r2SCAN + spin-orbit coupling run on PdRh₂Cr in No. 123 finished: orbital moment of Cr for c-axis magnetisation = 0.004 Bohr magnetons, mL(Cr) with spins along the a direction = 0.018 Bohr magnetons
r2SCAN + spin-orbit coupling run on GaCrV₄ in No. 12 finished: Cr orbital moment for magnetization along [1 0 −3] = -0.010 Bohr magnetons, orbital magnetic moment of chromium with spins along the b axis = -0.013 Bohr magnetons